Simulation summary

crystal, symmetry, method, formation energy referenced to the Immm phases of Rb2MgClBr3 and Rb2MgIBr3 [meV per atom]
Rb4Mg2IClBr6, C2/m, DFT (r2SCAN), 0.439